We ran r²SCAN on Mg substituting for Sc (next to 12 Al, 3 La and 1 Sc) in LaSc3Al8 in No. 8 (1 in every 9 substituted) and found that its lattice constant a is 9.423 Å, its lattice constant b is 5.440 Å, its lattice constant c is 9.543 Å, its mean distance from the doped site to its 16 nearest neighbours is 3.303 Å and its change in volume per atom is 0.347 %.
We ran LDA on the (10-10) Mg3Y3PtSi2 surface in No. 189 (film thickness 18.6 Å) (remark: doubtful: it includes the strain energy of another functional's geometry) and found that its surface energy is 1.5 J/m2.
We ran r²SCAN on Rh3Sn4 in C2/m and found that its volume is 20 Å³/atom.
We ran LDA on the (11-20) surface of Ni6In2SnSb in P-6m2 (4.1 Å film) and found that its work function is 4.6 eV.